DFT results

Crystal; Case; Theory; Remark; Result
gas-phase dissociative ionization e⁻ + Fe(C6H6)(C4H6) → Fe(C6H6)⁺ + 1,3-C4H6 + 2 e⁻; ligand: butadiene; r2SCAN-D4//ωB97X-D3(BJ); "not checked against measurements; a structure keeps a stray imaginary mode"; thermochemical threshold energy at 0 K 8.77 eV
lone P ad-atom on W(110); -; DFT (PBEsol); the same calculation in r2SCAN+rVV10 missed its lab check on barriers; hopping diffusion barrier in the easiest direction 0.890 eV
2H-MoSe2 (P63/mmc) with a substitutional O_Se density of 3.2×10²⁰ cm⁻³ (1% of the Se sublattice); layered bulk crystal, periodic neutral dopants, pristine r2SCAN+rVV10 cell, no SOC; TASK on r2SCAN+rVV10 geometries; not checked against measurements; "shift of the valence band edge on doping (aligned at the host's cores) 0.021 eV; spectral weight kept by the valence band edge 98 %; share of the valence band edge on O 0.7 %; shift of the conduction band edge on doping (aligned at the host's cores) 0.015 eV; spectral weight kept by the conduction band edge 95 %; share of the conduction band edge on O 0.1 %"
As_In near the HfO2/In-terminated InAs(001) interface; 6.7 Å into the InAs from interface 2, the lower cation-terminated (001) face of InAs against HfO2, at a site bonded to 4 As; HISS; "one site in one model; the same calculation in HSE06 missed its lab check"; effective correlation energy U (charge +1) 0.29 eV